Formula; Space group; Case; Method; Remark; Result
Ba2BiTaO6; R-3; at p = 4 GPa; G0W0+BSE; -; median photon energy hν for optical transitions 6.377 eV
silicon(IV) selenide; Ibam; at p = 2 GPa; rev-vdW-DF2; doubtful: it relaxed to a cell whose proportions differ from the given one's by over 8%; median photon energy hν for optical transitions 5.397 eV
CaSbO3; R-3; with the lattice vectors of CaBiO3; r2SCAN+D3(BJ); -; median photon energy hν for optical transitions 5.862 eV
Zr2N2Te; Immm; -; AM05; -; median photon energy hν for optical transitions 3.692 eV
Rb2GeClBr3; Immm; with the lattice vectors of Cs2GeClBr3; r2SCAN; -; median photon energy hν for optical transitions 5.417 eV
NaZrPO5; C2/c; (001) biaxial strain, ε = +2.4%; HSE06+BSE; -; median photon energy hν for optical transitions 8.857 eV
tetragonal barium titanium oxide; P4mm; under +5.4% shear between [100] and [001]; r2SCAN; -; "median photon energy hν for optical transitions 7.154 eV; elastic strain energy 11.93 meV per atom; stress in shear 5.888 GPa"
TlZnI3; C2/m; -; r2SCAN+rVV10; -; median photon energy hν for optical transitions 5.744 eV
InAl3Te4; P63mc; -; SCAN; -; median photon energy hν for optical transitions 4.442 eV
Li2AgF3; P-3m1; at 1.5 GPa; PBEsol; -; median photon energy hν for optical transitions 7.915 eV
Ca2HgO2I2; C2/m; -; LAK; -; median photon energy hν for optical transitions 6.657 eV
SrCu2GeSe4; P3221; -; r2SCAN; -; median photon energy hν for optical transitions 4.199 eV
lithium aluminum diselenide; Aem2; -; LDA; -; "median photon energy hν for optical transitions 5.800 eV; total-energy difference E − E(ordered I-42d) 49.51 meV per atom"
Zr2HfS2Se4; P3m1; (0001) biaxial strain, ε = -0.75%; rev-vdW-DF2; -; "median photon energy hν for optical transitions 2.356 eV; elastic strain energy 1.311 meV per atom; half-trace of the in-plane stress tensor (compression negative) -1.094 GPa"
arsenic(III) fluoride; Ama2; -; G0W0+BSE; -; median photon energy hν for optical transitions 11.40 eV
CuHg2AlTe4; Pmn21; uniaxial [100] strain of -3%; EV93; -; median photon energy hν for optical transitions 3.413 eV